First-principles data

| Formula | System | Method | m_loc(Mn), q = -1, PAW-sphere projection [μ_B] | m_loc(Mn), q = -2, PAW-sphere projection [μ_B] |
|---|---|---|---|---|
| tetragonal PbTiO3 | manganese-on-titanium substitution | r2SCAN | 3.61 | 4.39 |